DFT results

| compound | case | theory | remark | Cu 2p3/2 binding energy (referenced to the Fermi level, calibrated to one measured line) [eV] | Cu 2p3/2 relative binding energy (substrate line set to zero) [eV] |
|---|---|---|---|---|---|
| bare Cu(111) | surface Cu atom (bonded to 9 Cu, and to Cl of the adsorbate; level with the adsorbate-free surface's top heavy atom; one of 3 alike) beside the adsorbed product of the step BCl3 → BCl2* + Cl*, coverage 1.14 per nm² | RPBE ΔSCF on r²SCAN+rVV10 geometries | its lab check passed, but had no case like this; the product may have lower forms | 932.59 | -0.22 |